Computed values

At the one-shot HSE06 on r²SCAN+rVV10 orbitals and geometries level, a freestanding Ga2O3 membrane with (100) faces and 6 cation layers, taken from the β polymorph (C2/m) (indexed on a 12.2 × 3.0 × 5.8 Å cell, 2×1 cell, bare, doped with 1 Al for Ga per 35 Å² cell, dopants in the outermost cation layer) (remark: not checked against measurements) shows a solution energy (taking up corundum and giving off β-Ga2O3) of 0.282 eV per Al. At the r²SCAN on HSE06 geometries level, a pair made of a Hf atom occupying an Y lattice site and a Hf atom occupying an Y lattice site (HfY–HfY) in cubic yttrium oxide (Ia-3) (charge -1, spin 1/2, on the Y site with 6 O at a mean 2.28 Å and the Y site with 6 O at a mean 2.28 Å, about C1 symmetry, nucleus: Y with 6 O at 2.28 to 2.36 Å, 3.84 Å from the atom with the most spin) (remark: hardly checked against measurements for such a metal; the orbital term is left out, and may be large; the isotropic part lacks core polarization) shows an isotropic hyperfine constant a of yttrium-89 of -25.6 MHz and a ⁸⁹Y uniaxial hyperfine constant (A∥ − a_iso)/2 of -1.60 MHz.